Calculated properties

Li2BaGeS4 in I-42m, tetragonal
functional: DFT-r2SCAN
magnetic moment: 0.00 μ_B/atom

Ca2Au3Ga5 in Ibam, orthorhombic
functional: DFT-r2SCAN
ρ_calc: 8.47 g cm⁻³
energy relative to the most stable decomposition products: -3 meV per atom
cohesion energy: 3.45 eV atom⁻¹
density of states at the Fermi energy: 0.38 per eV per atom